Calculated properties

At the PBEsol level, a neutral Sc-site vacancy (V_Sc) in zinc-blende ScN (32-atom host supercell) shows a net μ_spin per cell of 3 μ_B and a largest atomic spin magnetic moment of 0.436 μ_B. At the PBEsol level, TaScO₄ [I4̄m2] (remark: without LO-TO splitting) shows a highest optical phonon frequency at Γ of 676 cm⁻¹. According to MACE-MPA-0 (machine-learned potential), a neutral Pt-site vacancy (V_Pt) in PtNa₂C₂ [P3̄m1] (30-atom supercell, referenced to the pure elements) has a ΔE_f of 2.2 eV. According to PBEsol, CdTe has an a-axis length of 6.470 angstrom, a crystallographic density D_x of 5.887 g/cm³, an avg. NN distance r_NN of 2.801 angstrom and a shortest interatomic distance of 2.801 angstrom. Experiment gives it a = 6.48 Å (zincblende, 300 K) and a density of 5.85 g/cm³ (cubic).